La₃Ga₃Al (No. 2), neutral V_Al, 28-site supercell, all Δμ = 0 relative to the elemental phases by r²SCAN+D4+SOC (remark: doubtful: it includes the strain energy of another functional's geometry) -> formation energy E_f 1.6 eV
Al5N4As (Cm), neutral Al vacancy (next to 3 N), 30-atom cell, from the pure elements by r²SCAN+SOC (remark: doubtful: it includes the strain energy of another functional's geometry) -> formation energy E_f 4.8 eV
Ta6RhPt5 (Immm), neutral Pt-on-Ta antisite (next to 6 Pt, 2 Rh and 4 Ta), 36-atom cell, from the pure elements by HSE (remark: doubtful: it includes the strain energy of another functional's geometry) -> formation energy E_f 0.3 eV
ordered In₀.₅Al₀.₅BN₂ (No. 25), neutral V_Al, 32-site supercell, all Δμ = 0 relative to the elemental phases by HSE (remark: doubtful: it includes the strain energy of another functional's geometry) -> formation energy E_f 6.0 eV
Ge₅Si₂ (No. 160), neutral V_Ge (site 3 of 10), supercell of 42 atoms, under silicon-rich conditions by LDA (remark: doubtful: it includes the strain energy of another functional's geometry) -> formation energy E_f 2.8 eV
Sc₁₀In₃Sb₃ (No. 189), neutral V_In, 32-site supercell, all Δμ = 0 relative to the elemental phases by AM05 (remark: doubtful: it includes the strain energy of another functional's geometry) -> formation energy E_f 2.7 eV
Cd2Hg2Zn3Te7 (Cm), neutral Cd-on-Hg antisite (site 2 of 2), 42-atom cell, from the pure elements by r²SCAN -> formation energy E_f -0.7 eV
Pd₆InSb (No. 123), neutral V_Sb, 32-site supercell, all Δμ = 0 relative to the elemental phases by MACE-MPA-0 (machine-learned potential) -> formation energy E_f 3.0 eV